Relaxed structures from a DFT study of an O vacancy near the interface of amorphous SiO2 on β-Ga2O3(-201)

They can include metastable forms and reference structures, such as a clean host or a free molecule. Learned potentials proposed many of the starting structures, and made any amorphous part.

A periodic cell (Ga60O155Si33, charge -2), relaxed in r2SCAN:
248
Lattice="10.5862 0 0 0.3246 10.5813 0 0 0 27.0751" pbc="T T T"
Ga 4.105 6.846 0.267
Ga 8.004 0.597 0.384
Ga 10.27 2.856 0.622
Ga 1.783 4.738 0.671
O 3.539 5.154 0.767
O 5.835 7.178 0.847
O 9.808 1.061 0.856
O 8.058 9.391 0.859
O 9.005 6.538 1.024
O 1.446 2.986 1.085
O 3.03 7.98 1.346
Ga 6.383 8.838 1.299
O 10.766 8.866 1.266
O 6.947 1.667 1.389
O 6.308 4.487 1.433
O 4.112 2.392 1.467
O 9.091 3.853 1.548
O 5.184 10.14 1.511
O 0.854 5.954 1.671
Ga 4.574 4.113 2.194
Ga 9.023 8.419 2.244
Ga 5.329 1.234 2.337
Ga 7.458 3.258 2.308
Ga 6.584 6.118 2.311
Ga 3.504 9.661 2.295
Ga 0.064 0.056 2.366
Ga 2.484 2.156 2.446
Ga 1.474 7.545 2.412
Ga 9.706 5.448 2.528
O 7.191 7.987 2.94
O 0.798 1.527 3.285
O 5.061 5.711 3.341
O 1.692 9.345 3.286
O 9.466 10.01 3.285
O 3.461 0.768 3.419
O 5.784 2.896 3.444
O 2.983 3.732 3.377
O 7.953 5.285 3.426
O 10.046 7.265 3.399
O 6.343 0.118 3.635
O 8.544 2.256 3.634
O 4.51 8.58 3.615
O 0.142 4.368 3.723
O 2.313 6.559 3.782
Ga 8.008 0.601 4.198
Ga 10.23 2.678 4.218
Ga 1.84 4.846 4.25
Ga 4.044 6.915 4.243
Ga 6.17 9.05 4.244
Ga 1.538 9.427 5.21
Ga 3.4 0.937 5.287
Ga 5.587 3.084 5.263
Ga 7.773 5.223 5.285
Ga 9.93 7.327 5.277
O 3.214 9.84 5.836
O 5.081 1.409 5.866
O 7.28 3.549 5.862
O 9.462 5.65 5.889
O 1.026 7.776 5.853
O 0.043 0.048 5.989
O 6.575 6.417 6.008
O 8.719 8.516 5.99
O 7.869 0.722 6.064
O 2.246 2.152 6.059
O 10.082 2.82 6.081
O 4.426 4.261 6.068
O 1.673 4.926 6.105
O 3.847 7.041 6.093
O 6 9.169 6.077
Ga 9.387 10.041 7.033
Ga 6.086 0.362 7.125
Ga 0.694 1.56 7.077
Ga 8.292 2.462 7.087
Ga 2.889 3.669 7.114
Ga 10.5 4.55 7.118
Ga 5.049 5.793 7.088
Ga 2.077 6.675 7.085
Ga 7.194 7.925 7.091
Ga 4.23 8.805 7.114
O 9.5 1.211 8.078
O 3.274 5.42 8.115
O 0.537 6.083 8.146
O 5.442 7.548 8.092
O 2.685 8.202 8.121
O 7.607 9.674 8.085
O 4.852 10.354 8.129
O 6.77 1.872 8.19
O 1.103 3.314 8.158
O 8.949 3.945 8.19
O 1.696 0.495 8.328
O 6.083 4.727 8.33
O 8.233 6.821 8.303
O 10.403 8.96 8.262
O 3.908 2.621 8.385
Ga 9.928 7.282 8.831
Ga 7.766 5.148 8.918
Ga 1.509 9.396 8.862
Ga 3.374 0.948 8.979
Ga 5.591 3.065 8.978
Ga 9.321 1.37 9.918
Ga 5.257 7.684 9.946
Ga 7.413 9.838 9.946
Ga 0.933 3.43 10.032
Ga 3.111 5.532 9.962
O 6.974 8.11 10.43
O 9.133 10.274 10.433
O 4.798 5.987 10.491
O 0.391 1.779 10.611
O 2.61 3.894 10.636
O 9.805 7.32 10.698
O 4.181 8.929 10.701
O 1.308 9.434 10.707
O 3.141 1.155 10.802
O 5.582 3.241 10.849
O 7.634 5.208 10.809
O 2.026 6.776 10.787
O 5.967 0.367 10.856
O 10.341 4.581 10.954
O 8.291 2.301 11.298
Ga 7.966 7.049 11.616
Ga 10.204 9.185 11.609
Ga 0.481 6.189 11.688
Ga 2.684 8.385 11.743
Ga 5.733 4.938 11.797
Ga 1.476 0.705 11.91
Ga 6.407 1.848 12.002
Ga 3.544 2.799 12.001
Ga 8.759 4.143 12.005
Ga 4.657 10.458 11.967
O 8.642 8.651 12.494
O 10.376 0.162 12.677
O 6.357 6.48 12.658
O 2.93 10.011 12.708
O 4.748 1.591 12.819
O 0.683 7.86 12.847
Ga 9.115 1.412 12.908
O 4.203 4.416 12.857
O 1.931 2.309 12.952
O 1.392 5.172 13.043
O 8.949 5.958 12.975
O 3.631 7.308 13.032
O 6.966 3.694 13.206
O 5.682 9.388 13.223
O 7.476 0.759 13.396
O 9.672 3.105 13.383
Ga 3.085 5.683 13.539
Ga 7.468 9.525 13.556
Ga 0.834 3.536 13.743
Ga 5.371 7.644 13.725
Si 8.392 6.585 14.44
Si 0.543 7.882 14.473
O 7.367 7.858 14.564
Si 6.98 3.874 14.847
O 0.866 9.382 14.959
O 1.649 6.874 15.097
O 9.762 7.232 15.072
O 7.779 5.264 15.203
O 4.825 7.245 15.423
O 5.489 3.956 15.527
O 0.741 4.184 15.473
O 7.654 2.566 15.566
O 9.236 0.368 15.665
O 3.139 5.158 15.684
Si 1.506 5.496 15.957
Si 0.474 10.428 16.11
O 1.12 1.14 16.337
Si 8.085 1.265 16.405
Si 4.162 4.087 16.413
O 3.215 2.781 16.459
Si 4.847 8.039 16.775
O 6.823 0.368 16.91
O 3.909 9.39 16.861
O 6.369 8.486 17.188
Si 2.091 2.007 17.326
O 0.963 5.924 17.401
O 0.519 9.524 17.444
O 8.874 1.699 17.746
O 4.481 4.559 17.942
O 4.234 7.144 18.006
Si 6.738 9.81 18.023
O 8.077 4.137 18.179
O 2.988 1.055 18.256
Si 3.804 10.118 18.316
O 1.273 2.95 18.373
O 9.132 6.429 18.684
Si 4.862 5.899 18.8
O 6.464 6.13 18.801
Si 10.754 6.269 18.762
Si 8.413 2.725 18.88
Si 1.003 9.194 18.947
O 5.355 10.153 18.86
O 7.994 9.554 19.029
Si 7.891 5.468 19.085
O 2.592 9.417 19.161
O 0.736 7.654 19.324
O 7.037 2.218 19.588
Si 0.585 3.451 19.764
O 0.503 5.064 19.769
O 10.573 10.111 19.833
O 9.676 2.838 19.879
O 4.3 5.864 20.316
Si 9.024 9.822 20.263
O 7.899 4.986 20.629
O 8.16 0.496 21.098
Si 6.965 1.563 21.083
O 1.341 3.074 21.118
O 9.107 8.588 21.309
O 5.55 0.836 21.353
O 3.353 10.254 21.709
Si 4.407 5.567 21.92
O 3.564 2.295 22.032
Si 7.327 4.364 22.019
O 7.365 2.746 22.104
Si 4.144 0.811 22.163
O 5.754 4.704 22.153
Si 2.362 3.314 22.346
O 3.052 4.777 22.339
O 0.909 8.797 22.501
Si 9.851 8.699 22.759
Si 2.198 9.764 22.815
O 4.545 6.87 22.863
O 8.312 4.948 23.145
O 1.255 0.582 23.297
O 9.356 10.071 23.481
O 9.336 7.389 23.558
O 4.45 0.582 23.73
O 1.6 3.051 23.766
O 3.08 9.143 24.007
Si 8.307 6.246 24.12
O 6.758 6.626 24.225
Si 5.259 7.209 24.316
O 5.593 8.799 24.438
Si 1.093 1.667 24.477
Si 4.416 9.868 24.628
Si 9.099 0.251 24.918
O 10.097 1.569 24.851
O 4.316 6.758 25.525
O 7.77 0.762 25.643
O 8.776 5.826 25.582
O 1.923 1.364 25.826
O 9.953 9.628 25.875
O 4.201 10.292 26.152
O 0.313 7.221 26.298
O 1.842 9.422 26.37
O 0.163 4.623 26.674
Si 0.433 8.778 26.701
Si 9.853 6.042 26.755
Si 2.433 0.13 26.861

A periodic cell (Ga60O155Si33, charge -1, net moment 1 μB), relaxed in r2SCAN:
248
Lattice="10.5862 0 0 0.3246 10.5813 0 0 0 27.0751" pbc="T T T"
Ga 4.101 6.848 0.267
Ga 8.003 0.599 0.386
Ga 10.272 2.862 0.636
Ga 1.776 4.745 0.681
O 3.53 5.162 0.789
O 9.804 1.071 0.873
O 5.828 7.181 0.864
O 8.057 9.396 0.878
O 8.996 6.54 1.038
O 1.443 2.994 1.103
Ga 6.379 8.842 1.299
O 10.76 8.872 1.282
O 6.951 1.666 1.402
O 6.304 4.491 1.445
O 3.028 7.982 1.357
O 4.11 2.397 1.479
O 5.185 10.145 1.522
O 9.088 3.853 1.562
O 0.85 5.955 1.693
Ga 4.569 4.12 2.2
Ga 5.33 1.24 2.341
Ga 7.454 3.26 2.313
Ga 6.58 6.122 2.32
Ga 9.018 8.424 2.257
Ga 3.497 9.672 2.287
Ga 0.06 0.058 2.37
Ga 1.472 7.552 2.415
Ga 2.484 2.159 2.456
Ga 9.702 5.452 2.535
O 7.184 7.995 2.956
O 0.793 1.526 3.296
O 1.684 9.349 3.298
O 9.465 10.015 3.3
O 3.457 0.773 3.429
O 2.982 3.733 3.392
O 7.95 5.293 3.435
O 5.061 5.714 3.357
O 10.035 7.27 3.412
O 5.784 2.899 3.452
O 6.341 0.126 3.647
O 8.542 2.262 3.647
O 4.5 8.587 3.62
O 0.137 4.372 3.734
O 2.306 6.568 3.792
Ga 8.005 0.608 4.201
Ga 10.228 2.682 4.22
Ga 1.836 4.853 4.249
Ga 4.037 6.921 4.242
Ga 6.157 9.06 4.24
Ga 1.538 9.429 5.216
Ga 3.401 0.94 5.293
Ga 5.588 3.086 5.268
Ga 7.773 5.224 5.29
Ga 9.929 7.328 5.285
O 3.212 9.844 5.84
O 5.082 1.411 5.87
O 7.281 3.55 5.866
O 9.461 5.652 5.892
O 1.023 7.781 5.857
O 0.043 0.05 5.997
O 6.577 6.418 6.012
O 8.721 8.518 5.995
O 7.873 0.723 6.068
O 2.246 2.153 6.065
O 10.085 2.819 6.084
O 4.428 4.262 6.074
O 1.673 4.927 6.106
O 3.848 7.042 6.093
O 6.002 9.169 6.073
Ga 9.387 10.043 7.038
Ga 6.087 0.365 7.126
Ga 0.694 1.563 7.083
Ga 8.293 2.465 7.089
Ga 2.89 3.673 7.116
Ga 10.501 4.552 7.118
Ga 5.049 5.797 7.089
Ga 2.079 6.677 7.085
Ga 7.194 7.928 7.091
Ga 4.231 8.806 7.113
O 9.498 1.217 8.085
O 3.274 5.422 8.115
O 0.536 6.087 8.14
O 5.444 7.552 8.09
O 2.685 8.204 8.116
O 7.606 9.678 8.083
O 4.851 10.357 8.123
O 6.769 1.878 8.185
O 1.102 3.317 8.159
O 8.948 3.95 8.186
O 1.698 0.495 8.325
O 6.087 4.728 8.323
O 8.237 6.823 8.298
O 10.405 8.961 8.258
O 3.911 2.62 8.381
Ga 9.931 7.285 8.831
Ga 7.767 5.153 8.914
Ga 1.511 9.396 8.861
Ga 3.375 0.949 8.977
Ga 5.59 3.07 8.974
Ga 9.333 1.358 9.926
Ga 5.261 7.682 9.948
Ga 7.416 9.833 9.947
Ga 0.942 3.431 10.035
Ga 3.117 5.534 9.966
O 6.981 8.105 10.42
O 9.139 10.263 10.422
O 4.808 5.982 10.479
O 0.401 1.778 10.598
O 2.62 3.891 10.624
O 9.811 7.317 10.692
O 4.181 8.928 10.69
O 1.312 9.433 10.701
O 5.968 0.372 10.837
O 3.143 1.154 10.796
O 5.594 3.244 10.838
O 7.645 5.206 10.797
O 2.024 6.779 10.772
O 10.348 4.581 10.943
O 8.302 2.297 11.281
Ga 7.971 7.047 11.612
Ga 10.211 9.181 11.608
Ga 0.488 6.187 11.689
Ga 2.688 8.379 11.743
Ga 5.733 4.935 11.798
Ga 1.482 0.703 11.906
Ga 6.413 1.849 11.991
Ga 3.544 2.803 12.005
Ga 8.764 4.143 11.996
Ga 4.66 10.457 11.96
O 8.646 8.651 12.482
O 6.363 6.479 12.644
O 10.379 0.166 12.662
O 2.934 10.009 12.7
O 4.753 1.592 12.805
O 4.201 4.42 12.847
O 0.69 7.861 12.838
Ga 9.119 1.412 12.917
O 1.93 2.31 12.94
O 1.408 5.167 13.028
O 8.959 5.954 12.961
O 3.641 7.297 13.017
O 6.972 3.688 13.186
O 5.69 9.384 13.203
O 7.477 0.754 13.37
O 9.679 3.105 13.366
Ga 7.472 9.521 13.548
Ga 3.092 5.685 13.571
Ga 0.839 3.54 13.739
Ga 5.377 7.643 13.721
Si 8.399 6.58 14.431
Si 0.548 7.885 14.468
O 7.373 7.855 14.547
Si 6.981 3.867 14.836
O 0.865 9.385 14.949
O 1.655 6.871 15.081
O 9.767 7.228 15.058
O 7.781 5.258 15.182
O 4.827 7.24 15.411
O 7.654 2.557 15.543
O 5.487 3.953 15.505
O 0.735 4.189 15.46
O 9.241 0.376 15.644
O 3.14 5.154 15.652
Si 1.504 5.496 15.952
Si 0.475 10.431 16.106
O 1.123 1.14 16.33
Si 8.088 1.263 16.399
O 3.206 2.789 16.443
Si 4.165 4.085 16.401
Si 4.852 8.036 16.768
O 3.912 9.385 16.849
O 6.831 0.358 16.899
O 6.376 8.481 17.172
Si 2.096 2.005 17.323
O 0.968 5.924 17.393
O 0.511 9.524 17.437
O 8.878 1.702 17.734
O 4.481 4.564 17.924
O 4.236 7.141 17.996
Si 6.744 9.801 18.016
O 3.009 1.056 18.238
O 8.071 4.132 18.174
Si 3.809 10.115 18.304
O 1.279 2.942 18.373
O 9.136 6.42 18.676
Si 4.863 5.898 18.797
O 6.465 6.127 18.797
Si 10.758 6.265 18.76
O 5.36 10.142 18.85
Si 8.414 2.721 18.876
Si 1.001 9.195 18.941
O 7.998 9.547 19.025
Si 7.892 5.463 19.082
O 2.59 9.425 19.148
O 0.74 7.652 19.314
O 7.04 2.205 19.582
Si 0.588 3.445 19.764
O 0.512 5.059 19.762
O 10.571 10.105 19.83
O 9.677 2.835 19.872
O 4.299 5.861 20.311
Si 9.022 9.816 20.264
O 7.902 4.982 20.627
O 8.155 0.487 21.101
Si 6.962 1.557 21.08
O 1.336 3.07 21.124
O 9.107 8.585 21.315
O 5.545 0.832 21.353
O 3.346 10.249 21.721
Si 4.404 5.565 21.917
O 3.558 2.288 22.041
Si 7.325 4.361 22.014
O 7.361 2.743 22.098
O 5.754 4.706 22.15
Si 4.142 0.805 22.168
Si 2.36 3.311 22.348
O 3.05 4.773 22.338
O 0.904 8.793 22.515
Si 9.846 8.697 22.766
Si 2.194 9.758 22.826
O 4.538 6.865 22.869
O 8.307 4.947 23.145
O 1.249 0.573 23.321
O 9.355 10.07 23.493
O 9.324 7.392 23.573
O 4.451 0.574 23.736
O 1.6 3.049 23.774
O 3.075 9.138 24.022
Si 8.297 6.242 24.122
O 6.748 6.615 24.242
Si 5.249 7.201 24.321
Si 1.089 1.669 24.486
O 5.588 8.789 24.462
Si 4.414 9.864 24.633
Si 9.096 0.255 24.924
O 10.094 1.574 24.872
O 4.305 6.75 25.534
O 8.767 5.821 25.588
O 7.767 0.768 25.655
O 1.91 1.37 25.849
O 9.943 9.638 25.897
O 4.196 10.293 26.162
O 0.303 7.221 26.321
O 1.835 9.419 26.389
O 0.151 4.622 26.697
Si 0.422 8.78 26.711
Si 9.835 6.042 26.76
Si 2.428 0.129 26.858

A periodic cell (Ga60O155Si33, charge +1, net moment 1 μB), relaxed in r2SCAN:
248
Lattice="10.5862 0 0 0.3246 10.5813 0 0 0 27.0751" pbc="T T T"
Ga 7.951 0.562 0.422
Ga 4.072 6.793 0.369
Ga 10.216 2.872 0.676
Ga 1.754 4.689 0.736
O 9.722 1.099 0.832
O 3.506 5.102 0.849
O 5.799 7.145 0.934
O 8.015 9.35 0.887
O 1.41 2.913 1.074
O 9.009 6.568 1.06
O 10.74 8.896 1.283
O 6.862 1.614 1.406
O 2.993 7.937 1.448
Ga 6.341 8.816 1.385
O 4.031 2.322 1.517
O 6.261 4.439 1.478
O 5.038 10.06 1.506
O 9.026 3.861 1.579
O 0.824 5.93 1.711
Ga 4.533 4.038 2.25
Ga 7.401 3.196 2.32
Ga 9.018 8.411 2.265
Ga 0.104 0.065 2.369
Ga 5.247 1.16 2.36
Ga 6.546 6.066 2.365
Ga 2.413 2.099 2.509
Ga 1.439 7.482 2.52
Ga 3.519 9.493 2.535
Ga 9.664 5.44 2.559
O 7.193 7.959 2.992
O 9.47 10.02 3.277
O 0.75 1.528 3.392
O 2.932 3.668 3.425
O 5.05 5.619 3.414
O 10.046 7.262 3.435
O 1.691 9.248 3.393
O 3.426 0.684 3.477
O 5.73 2.827 3.473
O 7.931 5.298 3.469
O 6.325 0.033 3.62
O 8.489 2.237 3.647
O 10.682 4.352 3.748
O 4.564 8.452 3.721
O 2.309 6.477 3.844
Ga 7.98 0.57 4.196
Ga 10.158 2.678 4.261
Ga 1.797 4.78 4.304
Ga 4.036 6.797 4.334
Ga 6.216 8.979 4.319
Ga 5.558 3.054 5.292
Ga 7.739 5.204 5.323
Ga 9.904 7.292 5.317
Ga 1.514 9.378 5.299
Ga 3.378 0.898 5.351
O 5.072 1.368 5.88
O 7.255 3.522 5.87
O 9.434 5.617 5.912
O 0.998 7.721 5.897
O 3.204 9.792 5.873
O 0.021 0.013 6.037
O 6.54 6.401 6.029
O 8.684 8.489 5.994
O 7.854 0.691 6.064
O 2.224 2.116 6.102
O 10.046 2.793 6.116
O 4.4 4.232 6.097
O 1.64 4.877 6.15
O 5.994 9.14 6.122
O 3.819 6.994 6.156
Ga 0.666 1.536 7.12
Ga 8.264 2.439 7.107
Ga 5.023 5.759 7.143
Ga 2.053 6.631 7.137
Ga 7.172 7.897 7.138
Ga 9.355 10.017 7.062
Ga 6.066 0.335 7.154
Ga 2.865 3.635 7.159
Ga 10.47 4.519 7.157
Ga 4.209 8.768 7.166
O 9.467 1.194 8.109
O 5.426 7.519 8.126
O 2.654 8.172 8.143
O 7.597 9.655 8.102
O 4.83 10.329 8.142
O 6.745 1.852 8.189
O 1.075 3.281 8.189
O 8.916 3.922 8.203
O 3.251 5.379 8.154
O 0.506 6.048 8.17
O 1.682 0.46 8.339
O 6.077 4.689 8.335
O 8.225 6.788 8.305
O 10.384 8.926 8.261
O 3.9 2.579 8.397
Ga 7.748 5.127 8.943
Ga 9.912 7.258 8.855
Ga 1.482 9.369 8.883
Ga 3.354 0.914 9.007
Ga 5.571 3.038 8.999
Ga 9.328 1.328 9.954
Ga 3.11 5.505 10.011
Ga 5.249 7.654 9.992
Ga 7.41 9.805 9.973
Ga 0.937 3.404 10.069
O 6.976 8.076 10.423
O 9.133 10.233 10.425
O 4.808 5.946 10.494
O 0.395 1.749 10.608
O 2.619 3.855 10.64
O 9.797 7.296 10.703
O 4.162 8.911 10.693
O 1.296 9.413 10.713
O 5.953 0.355 10.828
O 3.13 1.128 10.817
O 7.641 5.187 10.81
O 2.003 6.756 10.773
O 5.598 3.222 10.851
O 10.335 4.558 10.945
O 8.299 2.274 11.287
Ga 7.965 7.029 11.628
Ga 10.203 9.162 11.625
Ga 0.47 6.165 11.704
Ga 5.73 4.908 11.831
Ga 2.671 8.358 11.753
Ga 1.472 0.683 11.931
Ga 6.409 1.819 11.989
Ga 3.533 2.784 12.04
Ga 8.755 4.123 12.01
Ga 4.645 10.438 11.975
O 8.634 8.64 12.485
O 10.367 0.147 12.674
O 6.362 6.465 12.651
O 2.922 9.985 12.713
O 4.751 1.573 12.812
O 0.691 7.853 12.833
O 4.189 4.404 12.867
Ga 9.113 1.394 12.952
O 1.917 2.288 12.955
O 1.404 5.139 13.02
O 8.975 5.95 12.961
O 3.644 7.271 12.995
O 6.984 3.701 13.177
O 5.687 9.366 13.197
O 7.463 0.74 13.367
O 9.675 3.09 13.375
Ga 3.076 5.68 13.589
Ga 7.465 9.506 13.561
Ga 5.369 7.628 13.719
Ga 0.834 3.525 13.755
Si 8.419 6.584 14.435
Si 0.564 7.877 14.464
O 7.376 7.846 14.552
Si 7.007 3.886 14.83
O 1.672 6.844 15.042
O 0.899 9.364 14.96
O 9.782 7.239 15.061
O 7.825 5.258 15.184
O 4.798 7.245 15.402
O 7.661 2.563 15.524
O 5.524 4.014 15.499
O 0.751 4.182 15.471
O 9.261 0.387 15.575
O 3.146 5.159 15.678
Si 1.51 5.497 15.958
Si 0.498 10.459 16.062
O 1.16 1.166 16.212
O 3.3 2.758 16.348
Si 8.129 1.276 16.366
Si 4.198 4.095 16.389
Si 4.826 8.044 16.756
O 6.884 0.378 16.904
O 3.86 9.374 16.854
O 6.351 8.509 17.125
Si 2.137 2.028 17.198
O 0.945 5.989 17.367
O 0.516 9.636 17.448
O 8.992 1.738 17.65
O 4.483 4.554 17.931
O 4.252 7.141 17.998
Si 6.741 9.811 17.982
O 2.982 1.087 18.185
O 1.323 3.043 18.181
O 8.24 4.194 18.162
Si 3.79 10.148 18.284
O 9.161 6.5 18.738
Si 8.571 2.757 18.805
Si 4.89 5.896 18.78
O 6.495 6.097 18.764
Si 0.195 6.327 18.757
O 5.352 10.168 18.811
Si 0.985 9.271 18.946
O 7.983 9.505 18.997
Si 7.942 5.494 19.084
O 2.574 9.514 19.19
O 0.769 7.716 19.304
O 7.185 2.244 19.474
Si 0.712 3.487 19.616
O 0.575 5.095 19.729
O 9.827 2.828 19.823
O 10.518 10.144 19.857
O 4.346 5.907 20.314
Si 8.965 9.798 20.256
O 7.918 5.01 20.635
O 1.643 3.041 20.846
Si 6.927 1.631 20.946
O 5.352 1.211 21.026
O 7.935 0.393 21.109
O 9.137 8.553 21.291
O 3.356 10.327 21.752
Si 4.415 5.6 21.911
O 7.352 2.753 22.024
Si 7.323 4.373 22.002
Si 4.177 0.924 22.075
O 5.753 4.734 22.172
Si 2.299 3.393 22.271
O 3.05 4.81 22.304
O 3.417 2.256 22.516
O 0.927 8.828 22.611
Si 2.061 9.993 22.704
Si 9.821 8.648 22.757
O 0.919 0.769 22.905
O 4.5 6.869 22.934
O 8.267 4.918 23.186
O 4.967 0.448 23.416
O 1.184 3.267 23.479
O 9.23 9.974 23.483
O 9.329 7.334 23.554
Si 0.671 1.859 24.079
Si 8.285 6.217 24.151
O 2.961 9.812 24.172
O 6.733 6.622 24.305
Si 5.207 7.118 24.403
Si 4.714 10.076 24.528
O 9.746 1.666 24.593
O 5.48 8.726 24.576
Si 8.974 0.223 24.868
O 1.592 1.394 25.37
O 8.786 5.852 25.619
O 4.249 6.702 25.611
Si 2.32 0.021 25.716
O 7.647 0.551 25.682
O 10.201 9.799 25.795
O 3.923 0.159 25.931
O 0.31 7.292 26.323
O 1.962 9.475 26.586
O 0.149 4.645 26.719
Si 9.862 6.08 26.789
Si 0.459 8.837 26.751
